First-principles data

Q: What does r2SCAN shifted to the HSE06 gap give for Cs2PtHgH6 in P-3m1?
A: The lowest photon energy with direct absorption coefficient α_dir ≥ 1 μm⁻¹ is 4.06 eV, the calculated absorption edge offset above Eg is 0.82 eV, the lowest photon energy with direct absorption coefficient α_dir ≥ 10 μm⁻¹ is 4.17 eV, the direct absorption coefficient at 589 nm is 0.00 per μm and the ideal solar cell efficiency η (thickness L = 0.5 μm, direct absorption) is 0.4 %.

Q: What does DFT-r2SCAN give for La3YGa4 in P4/mmm?
A: The per-atom electron population of the occupied Ga(4s) states is 1.2, the gallium 4s band centre (filled states only, Fermi level at zero) is -5.98 eV, the per-atom electron population of the occupied Ga(4p) states is 2.0 and the gallium 4p band centre (filled states only, Fermi level at zero) is -1.57 eV.

Task: estimate the DFT-r2SCAN result for Y2RhAgAl4 in Amm2.
Answer: unscreened Drude ħω_p 3.58 eV, smallest principal Drude plasma energy ħω_p 2.56 eV, lowest plasmon excitation energy 14.23 eV, plasmonic quality factor −ε1/ε2 at 633 nm 0.17, solar absorptance at zero transmittance 44 % and visible transmittance T_vis at a film thickness of 10 nm 27 %

Task: estimate the DFT-r2SCAN result for Cu2AuSi in Pnma.
Answer: average net Bader charge per Cu atom 0.13 e, average net Bader charge per Au atom -0.64 e and average net Bader charge per Si atom 0.38 e

Q: What does DFT-r2SCAN give for Hf2ZrAs in Cmcm?
A: The Hf-site Vzz is -4.84 ×10²¹ V/m², the electric field gradient asymmetry η at the hafnium nucleus is 0.45, the magnitude of CQ(Hf) is 395 MHz, the Hf NQR frequency ν_NQR (highest line) is 82.8 MHz, the Zr-site Vzz is 7.39 ×10²¹ V/m² and the electric field gradient asymmetry η at the zirconium nucleus is 0.75.

Task: estimate the r2SCAN+rVV10 result for Rb2CuTaSe4 in Fddd.
Answer: incompressibility 22 GPa

Task: estimate the r2SCAN+rVV10 result for RbAgTe in Pmma.
Answer: electron effective mass 0.43 mₑ

Task: estimate the DFT-HSE06 result for Li2TiCl6 in R-3.
Answer: calculated bandgap energy 3.4 eV

Task: estimate the DFT-r2SCAN result for Mg12In6Al in R-3.
Answer: mean atomic volume 23 Å³ per atom

Task: estimate the DFT-r2SCAN result for CoIrGe in Pnma.
Answer: μ_0M_s 0.45 T and spin polarization at the Fermi level -42 %

Task: estimate the DFT-r2SCAN result for CsNa2Y2(BO3)(PO4)2 in Cmcm.
Answer: per-atom electron population of the occupied Cs(5p) states 6.0, normalized first moment of the occupied Cs 5p projected density of states about the VBM -6.42 eV, per-atom electron population of the occupied Y(4d) states 1.2, normalized first moment of the occupied Y 4d projected density of states about the VBM -2.83 eV, per-atom electron population of the occupied B(2p) states 1.0 and normalized first moment of the occupied B 2p projected density of states about the VBM -3.73 eV

Task: estimate the DFT-r2SCAN result for GdRh3Si2 in P6/mmm.
Answer: per-atom electron population of the occupied Si(3p) states 2.7 and silicon 3p band centre (filled states only, Fermi level at zero) -4.34 eV

Q: What does DFT-r2SCAN give for ScMoCr4 in F-43m?
A: The per-atom electron population of the occupied Sc(3d) states is 1.8, the scandium 3d band centre (filled states only, Fermi level at zero) is -1.97 eV, the per-atom electron population of the occupied Mo(4d) states is 5.2, the molybdenum 4d band centre (filled states only, Fermi level at zero) is -2.25 eV, the per-atom electron population of the occupied Cr(3d) states is 5.2 and the chromium 3d band centre (filled states only, Fermi level at zero) is -1.99 eV.

Q: What does DFT-r2SCAN give for SrMgAgAu in R3m?
A: The shear modulus μ is 20.8 GPa, the Young's modulus E is 53.9 GPa, the Poisson's ratio is 0.30, the density ρ is 6.81 g/cc, the bulk modulus −V(∂P/∂V) is 41.8 GPa and the universal elastic anisotropy (AU) is 0.30.

Q: What does DFT-r2SCAN give for Sr2Ir2Ga3 in C2/m?
A: The reflectance at a wavelength of 450 nm is 38 %, the reflectance at a wavelength of 550 nm is 45 %, the reflectance at a wavelength of 633 nm is 52 % and the reflectance at a wavelength of 650 nm is 53 %.

Q: What does DFT-r2SCAN give for Ba4CaInAl5 in P-6m2?
A: The electronic density of states at the Fermi level N(EF) is 0.58 per eV per atom.